Calculated properties

Q: What does r2SCAN+D3(BJ) give for Hf2 Se3 Te3 Ti1 (P3m1, #156) (at 1.5 GPa)?
A: The change in volume is -4.426 %.

Q: What does r²SCAN give for F2 Fe2 O1 Se2 Sr2 (I4/mmm, #139) (at 8 GPa)?
A: The change in volume is -8.960 %.

Q: What does HSE06 give for Ga1 Pt2 Sb1 Zr2 (I-42d, #122) (at 4 GPa)?
A: The change in volume is -2.487 %.

Task: estimate the HSE06+D3 result for Br1 H2 La1 (R-3m, #166) (at 1.5 GPa).
Answer: change in volume -4.990 %

Task: estimate the r²SCAN result for InGaP2 (P3m1) (at 0.5 GPa).
Answer: change in volume -0.649 %

Task: estimate the r²SCAN result for scandium sesquisulfide (Sc2S3) (R-3, #148) (at 1.5 GPa).
Answer: change in volume -2.142 %

Q: What does r²SCAN give for As6 In7 P1 (R3m, #160) (at 6 GPa)?
A: The change in volume is -8.033 %.

Q: What does r²SCAN give for NbPd2Al (P4/mmm) (at 8 GPa)?
A: The change in volume is -3.793 %.

Q: What does r²SCAN give for I3 Li2 Tl1 (P-4m2, #115) (at 1 GPa)?
A: The change in volume is -5.027 %.

Q: What does r²SCAN give for ordered Sc0.75Ga0.25N (I4/mmm, #139) (at 5 GPa)?
A: The change in volume is -2.245 %.

Q: What does PBEsol give for copper aluminum telluride (CuAlTe2) (I-42d, #122) (at 0.5 GPa)?
A: The change in volume is -0.840 %.

Q: What does r²SCAN give for Cu4 Te4 Ti1 (I-42m, #121) (at 8 GPa)?
A: The change in volume is -10.03 %.

Q: What does r²SCAN give for V3Mo2 (R-3m) (at 3 GPa)?
A: The change in volume is -1.300 %.

Task: estimate the r²SCAN result for ScAgSeTe (R-3m) (at 1.5 GPa).
Answer: change in volume -2.291 %

Task: estimate the r²SCAN result for AgAuAl2O4 (P-6m2) (at 2.5 GPa).
Answer: change in volume -1.319 %

Task: estimate the r²SCAN result for Cr2Mn3Al (P4/mmm) (at 20 GPa).
Answer: change in volume -6.644 %

Task: estimate the r²SCAN result for ordered Sn0.5Ge0.5 (R-3m, #166) (at 0.5 GPa).
Answer: change in volume -0.959 %

Task: estimate the r²SCAN result for wulfenite (PbMoO4) (I41/a) (at 12 GPa).
Answer: change in volume -11.62 %

Task: estimate the HSE06+D3 result for F1 Ga1 S1 (R3m, #160) (at 4 GPa).
Answer: change in volume -9.376 %

Q: What does r²SCAN give for Al1 B1 N2 (R3m, #160) (at 4.5 GPa)?
A: The change in volume is -1.669 %.

Task: estimate the r²SCAN result for Ge1 La4 Ru4 Si3 (I4mm, #107) (at 0.5 GPa).
Answer: change in volume -0.810 %

Task: estimate the r²SCAN result for RbPbSbCl6 (P312) (at 0.5 GPa).
Answer: change in volume -4.321 %

Task: estimate the HSE06 result for I6 Ir1 Li1 Rb2 (P-3m1, #164) (at 4 GPa).
Answer: change in volume -21.07 %

Task: estimate the HSE06 result for Ag2 Ga1 In1 Te4 (I-4, #82) (at 8 GPa).
Answer: change in volume -12.67 %